When AuIn3Te5 in P1 is calculated with DFT-HSE06, the calculated minimum direct band gap is 1.05 eV and the calculated SOC-corrected band gap is 0.83 eV.
When Ag3 Au3 Ge10 P12 (11-20) in R3m, rhombohedral is calculated with r2SCAN+rVV10, the valence band maximum below the vacuum level is 5.0 eV.
When Be2 C4 Mo1 Nb2 in R-3m, rhombohedral is calculated with DFT-r2SCAN, the shear modulus is 214 GPa and the Young's modulus is 515 GPa.
When B2 Be1 S4 in I-4, tetragonal is calculated with a fit to the RPA's screening (on r2SCAN's bands), the range-separation parameter of the model dielectric function is 1.37 Å⁻¹.
When Be2 Ni3 Si2 in R3m, rhombohedral is calculated with DFT-r2SCAN, the electrical resistivity of a square nanowire 8 nm wide at 300 K (r2SCAN) is 18.6 micro-ohm cm.
We ran DD-r2SCANH on Na2S3 in C2/c and found that its DD-r²SCANH E_g(min. direct) − E_g(fundamental) is 0.06 eV.
We ran r2SCAN+rVV10 on Bi1 S1 Sb1 Se3 in Cm, monoclinic and found that its magnetization M is 0.0 μ_B/atom.
When ordered Mg0.125Cd0.875Te2 in P-1, triclinic (temperature: 300) is calculated with r2SCAN+rVV10, the c-axis κ_lat at 300 K from first-principles Boltzmann transport (r²SCAN) is 0.77 W/m-K.